First-principles data

r2SCAN, for the best-conducting or the mean polarisation predicts that Al5Zr19N24 (space group P3m1) has a ħω_p of the lowest plasmon (most conductive polarisation or polarisation average) of 3.02 eV.